Simulation summary

Task: estimate the transition-state theory on ωB97M-V//r²SCAN+rVV10 result for the reaction [C7H18NO2Si]* + Ru(tmm)(CO)3 → [C7H18NO2Si]Ru(tmm)(CO)2* + CO (Ru(tmm)(CO)3 = tricarbonyl(trimethylenemethane)ruthenium) at a full inhibitor layer of (3-aminopropyl)triethoxysilane (bound by APTES + H* → SiC7H18NO2* + C2H6O; 1.4 per nm²) on a-SiO2 (4.1 OH/nm²) (supercell area 1.45 nm², p_gas = 10 Pa) (remark: not checked against measurements; an unconfirmed saddle; one patch of a glass that a learned potential made; other bonds change too; the slab has a lower form; with estimated vibrations).
Answer: Arrhenius activation energy for reaction from the adsorbed state (250 °C) 1.66 eV, log10[k(250 °C)/s⁻¹] for the adsorbed precursor state reacting -4.0, lg(k_rev/s⁻¹), T = 250 °C 2.9 and log10 of the reaction probability at 250 °C -16.3